Task: estimate the LAK result for the hafnium osmium phosphide HfOsP (P-62m) (remark: not checked against measurements; the lattice has imaginary phonons at 295 K in one or more functionals).
Answer: product ρλ of resistivity and mean free path (constant mean free path, along a) 29.9 ×10⁻¹⁶ Ω m², product ρλ of resistivity and mean free path (constant mean free path, along c) 8.56 ×10⁻¹⁶ Ω m² and product ρλ of resistivity and mean free path (constant mean free path, averaged over directions) 16.3 ×10⁻¹⁶ Ω m²

Task: estimate the RPBE result for LiIr3 intermetallic (Imm2) (remark: not checked against measurements).
Answer: product ρλ of resistivity and mean free path (constant mean free path, along a) 5.66 ×10⁻¹⁶ Ω m², product ρλ of resistivity and mean free path (constant mean free path, along b) 11.1 ×10⁻¹⁶ Ω m², product ρλ of resistivity and mean free path (constant mean free path, along c) 8.79 ×10⁻¹⁶ Ω m² and product ρλ of resistivity and mean free path (constant mean free path, averaged over directions) 7.89 ×10⁻¹⁶ Ω m²